First-principles data

We ran RPBE on r²SCAN geometries on substitutional Ir on the Pd site in amorphous Pd78Cu6Si16 (average over sites) (remark: the same calculation in r2SCAN missed its lab check; a learned potential made the glass; sites were chosen for an easy hop of the host's atom) and found that its activation energy of the vacancy hop relative to that of Pd itself (difference in barriers minus vacancy binding) is 0.26 eV.
We ran r2SCAN meta-GGA on substitutional Tl on the Pd site in amorphous Pd78Cu6Si16 (average over sites) (remark: this method missed its lab check; a learned potential made the glass; only 2 sites gave a value; sites were chosen for an easy hop of the host's atom) and found that its activation energy of the vacancy hop relative to that of Pd itself (difference in barriers minus vacancy binding) is -0.33 eV.